DFT results

crystal	system	theory	remark	isotropic ⁷⁵As hyperfine coupling a [MHz]	axial ⁷⁵As hyperfine coupling b (A∥ = a + 2b) [MHz]
zinc-blende GaAs	As vacancy (V_As), charge 0, spin 1/2, about Cs symmetry, nucleus: As with 4 Ga at 2.44 to 2.51 Å, 5.99 Å from the atom with the most spin, mean of 2 alike	r²SCAN on HSE06 geometries	this charge is never the stable one; the isotropic part lacks core polarization; in a test radical the isotropic part was over 25% off the all-electron value	118	7.59